- Heusler Fe₂MnSi, molybdenum at the manganese position (MoMn), 1 in 8: PBEsol+DMFT maximum PM-phase persistent d-shell moment 2.761 μB, largest instantaneous d-shell moment m_inst 3.083 μB
- LuF3 in Pm-3m, neutral F interstitial, 32-atom cell: r²SCAN0 calculated ε(lowest unoccupied) − ε(highest occupied) 5.067 eV, net spin magnetic moment per cell 1 μB, largest on-site spin moment 0.503 μB
- BaMg₂P₂ in I4/mmm, tellurium at the phosphorus position (TeP), 1 in 18: GGA-PBEsol (remark: doubtful) ΔE_sub 0.1 eV
- K2NiF4-type Ba₂O₄Zr, gadolinium at the barium position (GdBa), 1 in 10: HSE (remark: doubtful) net spin magnetic moment per cell 6.75 μB, largest on-site spin moment 6.852 μB
- SnPt4Se10 in P-3m1, neutral Pt interstitial, 45-atom cell: HSE06+D3(BJ) (remark: doubtful: the cells may differ in a second way, such as a distortion that only some of them made, so their differences needn't come from the stated change) density of states N(E) averaged over approximately EF ± 0.4 eV 0.120 states/eV per atom
- Ir₃Zn in P-6m2, neutral iridium-site vacancy (VIr) (next to 9 Ir and 3 Zn), 36-atom cell, Ir-rich: PET-OMAD-S (machine-learned potential) E_f 1.5 eV
- CCuN₂ in Cmcm, sheet, 1 layer: r²SCAN density of states N(E) averaged over approximately EF ± 0.4 eV 0.315 states/eV per atom
- SSb in P-3m1, silicon at the antimony position (SiSb) (site 2 of 3), 1 in 24: r²SCAN+D3(BJ) net spin magnetic moment per cell 0.963 μB, largest on-site spin moment 0.207 μB
- Au₄GeMg₅ in P4/mmm, (110) face, 9.2 Å film: r²SCAN average nearest-neighbor distance 2.794 Å, slab thickness d between the centres of the outermost atoms 7.156 Å, shortest interatomic distance d_min 2.735 Å
- HgS₃Te₂Zn₄ in Cm, neutral zinc-site vacancy (VZn) (next to 4 S), 30-atom cell: GGA-PBEsol calculated largest energy gap near the Fermi level 0.923 eV, calculated ε(lowest unoccupied) − ε(highest occupied) 0.000 eV
- K₂PdS₂ in Pbam, (100) face, 10.2 Å film: r²SCAN γ_surf 0.6 J m⁻²
- AuS₂Tl in P4/mbm, (100) face, 11.1 Å film: r²SCAN valence band maximum below the vacuum level 5.3 eV
- Tc2P3, (100) film, about 10 Å thick, with Sb for the outermost P: LDA work function 4.7 eV
- ordered Hf₀.₅Zr₀.₅N in Pmmn, neutral zirconium-site vacancy (VZr), 32-atom cell: vdW-DF2 density of states N(E) averaged over approximately EF ± 0.4 eV 0.278 states/eV per atom
- L10 AlMn, cobalt at the manganese position (CoMn), 1 in 16: PBEsol+DMFT maximum PM-phase persistent d-shell moment 2.643 μB, largest instantaneous d-shell moment m_inst 3.010 μB
- FeMnTa₂ in Fm-3m, (110) face, 4.3 Å film: r²SCAN density of states N(E) averaged over approximately EF ± 0.2 eV 0.786 states/eV per atom, near-EF spin polarization -34.73 %, largest on-site spin moment 2.844 μB